Calculated properties

Compound, Symmetry, Functional, Result
CaVP₂O₇, P-1, r2SCAN+U, quadrupole coupling size (V) 1.21 MHz; highest NQR line (V) 0.254 MHz
Sr₂PdCu₃Ga₄, P-4m2, r²SCAN, quadrupole coupling size (Pd) 83.6 MHz; highest NQR line (Pd) 25.1 MHz
W₂RhB₂, P4/mbm, r²SCAN, quadrupole coupling size (B) 0.061 MHz; highest NQR line (B) 0.035 MHz
TaMn₄Ir, F-43m, r²SCAN, quadrupole coupling size (Mn) 10.1 MHz; highest NQR line (Mn) 2.86 MHz